compound; symmetry; functional; mean surface energy of the equilibrium shape, from slabs that a learned potential relaxed and DFT didn't [J/m²]; share of the equilibrium shape on its main form of face, from slabs that a learned potential relaxed and DFT didn't [%]; flatness of the equilibrium shape, from slabs that a learned potential relaxed and DFT didn't; elongation of the equilibrium shape, from slabs that a learned potential relaxed and DFT didn't; sphericity of the equilibrium shape, from slabs that a learned potential relaxed and DFT didn't
ZrSnO4; P2/c; a learned potential, on slabs that it relaxed and DFT didn't; 1.60; 29; 1.06; 1.06; 0.94
Li2Zr4O3; R-3m; a learned potential, on slabs that it relaxed and DFT didn't; 1.02; 58; 2.86; 1; 0.76